DFT results

Crystal & Space group & System & Functional & Remark & Vertical transition energy for radiative hole capture, initial charge state 0 [eV] \\
\hline
monoclinic HfO$_2$ & P2$_1$/c & pair made of a missing oxygen atom and a fluorine substitutional on oxygen, O sites: CN = 4 to Hf, d$_{avg}$ = 2.20 Å, and CN = 3 to Hf, d$_{avg}$ = 2.08 Å, M = 0 μB (q = +1), 1 μB (q = 0) & HSE06 & the host also self-traps holes; such energies were too low in their lab check & 4.15 \\